Computed values

compound, case, functional, remark, ¹⁷⁷Hf isotropic hyperfine parameter a_iso [MHz], ¹⁷⁷Hf dipolar HFC A_dip (A∥ = A_iso + 2A_dip) [MHz]
m-HfO2, "hafnium-site technetium, charge +1, spin 1, about C1 symmetry, nucleus: Hf with 7 O at 2.03 to 2.24 Å, 3.41 Å from the atom with the most spin", hybrid DFT (HSE06), hardly checked against measurements for such a metal; the isotropic part lacks core polarization, 8.56, 0.62